First-principles data

| Crystal | Space group | Theory | Result |
|---|---|---|---|
| BiLaO₂Te | Cmcm | r2SCAN | high-frequency relative permittivity 8.25 |
| AlNaSiS₄ | I4̄ | r2SCAN | high-frequency relative permittivity 4.15; lowest zone-center optical phonon frequency 95 cm⁻¹; highest zone-centre vibrational frequency including the LO shift 568 cm⁻¹ |